rhombohedral B₆As (R-3m) / r2SCAN meta-GGA / B RMS displacement per axis at 298 K 0.058 Å / As RMS displacement per axis at 298 K 0.049 Å
Ba2Ta2O7 (Cmcm) / r2SCAN meta-GGA / Ba RMS displacement per axis at 298 K 0.088 Å / Ta RMS displacement per axis at 298 K 0.062 Å / O RMS displacement per axis at 298 K 0.086 Å
orthorhombic ordered Ba₀.₇₅Ca₀.₂₅S (Cmmm) / r2SCAN+rVV10 / Ba RMS displacement per axis at 298 K 0.096 Å / Ca RMS displacement per axis at 298 K 0.110 Å / S RMS displacement per axis at 298 K 0.105 Å
rhombohedral Li₇SbO₆ (R3) / r2SCAN meta-GGA / Li RMS displacement per axis at 298 K 0.106 Å / Sb RMS displacement per axis at 298 K 0.058 Å / O RMS displacement per axis at 298 K 0.080 Å